Computed values

beta-Ga2O3 (C2/m), (100) surface, 6.0 Å film; HSE06@PBE; theoretical band gap Eg 3.92 eV [measured: bulk Ga2O3 (β, C2/m): optical gap = 4.7 eV (single crystal, (100) face, UV transmission)]
3R-MoS2; GW (G0W0 from PBE); theoretical band gap Eg 1.12 eV
cubic magnesium oxide (MgO) (Fm-3m, #225), (001) slab, 12.6 Å film; HSE03; theoretical band gap Eg 4.74 eV [measured: bulk MgO (Fm-3m): band gap = 7.7 eV (approximate)]
La2CuO4 (Fmmm); revTPSS; theoretical band gap Eg 0.00 eV
orthorhombic Ba2 Mo1 O8 Ru1 Sr2 (Amm2, #38); HSE06; theoretical band gap Eg 0.84 eV
zinc blende SnGe, (110) slab, 8.8 Å film, hydrogen-capped; RPBE; theoretical band gap Eg 0.72 eV
wurtzite CdS, (10-10) slab, 3.6 Å film; PBE; theoretical band gap Eg 2.02 eV [measured: bulk CdS (P63mc): band gap = 2.42 eV (bulk)]
orthorhombic As1 B3 Sb2 (Imm2, #44), (100) slab, 7.2 Å film; LDA; theoretical band gap Eg 0.43 eV
GaN, (10-10) film, about 8 Å thick, with In for the outermost Ga; PBE; theoretical band gap Eg 0.35 eV
trigonal lanthanum yttrium oxide (LaYO3) (P-3m1, #164), (11-20) slab, 7.5 Å film; HSE06; theoretical band gap Eg 3.86 eV
InGaPAs (R3m); HSE06; theoretical band gap Eg 0.72 eV
orthorhombic Sb2 Se3 (Pnma, #62), nanosheet, 1 layer; HSE06@PBE; theoretical band gap Eg 1.36 eV [measured: bulk Sb2 Se3 (orthorhombic, Pnma): band gap = 1.2 eV (0 K, approximate)]
orthorhombic vanadium chromium arsenide (VCrAs2) (Pmc2_1, #26), (010) slab, 18.5 Å film; LDA; theoretical band gap Eg 0.00 eV
monoclinic tin platinum sulfide (SnPtS4) (C2/m, #12), nanosheet, 1 layer; HSE06@PBE; theoretical band gap Eg 2.07 eV
YInAl2N4 (R3m), (11-20) surface, 7.8 Å film; HSE06; theoretical band gap Eg 1.75 eV
trigonal Hf1 S1 Se1 (P-3m1, #164), nanosheet, 2 layers; GLLB-SC; theoretical band gap Eg 1.39 eV